Calculated properties

TaW2S2Se4 [P3m1, No. 156], at a pressure of 4 GPa
functional: r²SCAN+D3(BJ)
electronic DOS in a window of about ±0.2 eV centered on the Fermi energy: 0.285 states/eV per atom

Ti2TaV3C4 [P-3m1, No. 164]
functional: r²SCAN+rVV10
heat of formation: -0.62 eV per atom